Calculated properties

| Compound | Space group | Functional | Result |
|---|---|---|---|
| Sr3Ca4Sn3N2 | Cmmm | r2SCAN meta-GGA | N(E<sub>F</sub>) including spin-orbit coupling 0.16 per eV per atom |
| Rh-Pt-Zn compound Rh<sub>2</sub>Pt<sub>6</sub>Zn | No. 136 | r2SCAN meta-GGA | N(E<sub>F</sub>) including spin-orbit coupling 1.01 per eV per atom; cohesive energy including spin-orbit coupling 4.91 eV per atom |
| lanthanum manganese iridium antimonide (La<sub>2</sub>MnIr<sub>3</sub>Sb<sub>4</sub>) | No. 115 | r2SCAN meta-GGA | N(E<sub>F</sub>) including spin-orbit coupling 0.43 per eV per atom |
| titanium indium antimonide (Ti<sub>4</sub>InSb) | No. 12 | r2SCAN meta-GGA | N(E<sub>F</sub>) including spin-orbit coupling 0.83 per eV per atom |
| rubidium protactinium selenide (RbPa<sub>2</sub>Se<sub>5</sub>) | No. 71 | r2SCAN+rVV10 | N(E<sub>F</sub>) including spin-orbit coupling 0.56 per eV per atom |
| platinum digermanide | No. 58 | r2SCAN meta-GGA | N(E<sub>F</sub>) including spin-orbit coupling 0.32 per eV per atom |
| Gd-Ir compound Gd<sub>3</sub>Ir | No. 62 | r2SCAN meta-GGA | N(E<sub>F</sub>) including spin-orbit coupling 0.81 per eV per atom |
| ScWMn4 | F-43m | r2SCAN meta-GGA | N(E<sub>F</sub>) including spin-orbit coupling 0.92 per eV per atom; cohesive energy including spin-orbit coupling 4.00 eV per atom |
| Sc4RuTe | P21/m | r2SCAN meta-GGA | N(E<sub>F</sub>) including spin-orbit coupling 0.74 per eV per atom |
| BaY2AgAu2In3 | Amm2 | r2SCAN meta-GGA | N(E<sub>F</sub>) including spin-orbit coupling 0.44 per eV per atom |
| Gd-Pd-Pb compound Gd<sub>2</sub>Pd<sub>2</sub>Pb | No. 127 | r2SCAN meta-GGA | N(E<sub>F</sub>) including spin-orbit coupling 0.52 per eV per atom |
| Rh-Ir-Ga compound RhIr<sub>2</sub>Ga<sub>4</sub> | No. 139 | r2SCAN meta-GGA | N(E<sub>F</sub>) including spin-orbit coupling 0.42 per eV per atom |
| Ba-Ni-Au compound BaNiAu<sub>11</sub> | No. 12 | r2SCAN meta-GGA | N(E<sub>F</sub>) including spin-orbit coupling 0.32 per eV per atom |
| Hg3CdH4 | Immm | r2SCAN+rVV10 | N(E<sub>F</sub>) including spin-orbit coupling 0.18 per eV per atom |
| Ta2W4Mo | R-3m | r2SCAN meta-GGA | N(E<sub>F</sub>) including spin-orbit coupling 0.36 per eV per atom |
| cesium neptunium oxide (Cs<sub>5</sub>NpO<sub>5</sub>) | No. 12 | r2SCAN+rVV10 | N(E<sub>F</sub>) including spin-orbit coupling 0.05 per eV per atom |